PBEsol run on Mg2GeSiAs4 in I-4, no. 82 finished: K0 = 59 GPa
LDA run on TiPtS2Se2 in P-3m1, no. 164, P = 4.5 GPa finished: atomic volume = 17.3 Å³ per atom
optB88-vdW run on Mg2Ti3Ag in P4/mmm, no. 123 (remark: doubtful: it relaxed to a cell whose proportions differ from the given one's by over 8%) finished: electronic DOS in a window of about ±0.2 eV centered on the Fermi energy = 1.137 states/eV per atom, spin polarization around the Fermi energy = 0.65 %, highest spin moment of any atom = 0.537 μ_B
MACE-MPA-0 (machine-learned potential) run on Ti4RhPd in P4/mmm (remark: without LO-TO splitting) finished: top zone-centre optical mode = 332 cm^-1
PET-OMAD-S (machine-learned potential) run on MgCdTe2 in I-42d, no. 122 (remark: without LO-TO splitting) finished: top zone-centre optical mode = 251 cm^-1
MACE-MPA-0+D3(BJ) (machine-learned potential) run on La3YAg4Te8 in P1 finished: S-wave velocity of the polycrystalline material = 1.728 km/s, Debye temperature derived from elastic moduli = 183.4 K
r2SCAN run on LaLiBi2 in P4/nmm, no. 129, at the lattice parameters of LaPdBi2 (remark: without LO-TO splitting) finished: top zone-centre optical mode = 368 cm^-1
optB86b-vdW run on TiSn2Se6 in C2/m, -3.6% uniaxial strain along [010] finished: electronic DOS in a window of about ±0.2 eV centered on the Fermi energy = 0.316 states/eV per atom, E_strained − E_unstrained = 5.547 meV/atom, longitudinal stress in uniaxial tension (+) or compression (−) = -2.348 GPa